Computed values

formula  system  method  remark  reaction energy for uptake of the ligand [eV]
amorphous HfF4  reaction Hf* + F* + HI(g) → HfI* + HF(g) at a top Hf atom (originally bonded to 6 F), 1.39 nm² cell  HSE06-D3(BJ)//r2SCAN+rVV10  not checked against measurements; one site of one small amorphous model  0.15